ordered In0.5Al0.5N [R3m], under uniaxial strain of +1.6% in the [0001] direction, other dimensions fixed by PBE -> hole mass (harmonic mean over directions) 0.250 m_e, energy relative to the unstrained cell 3.306 meV/atom, uniaxial stress, positive in tension 5.122 GPa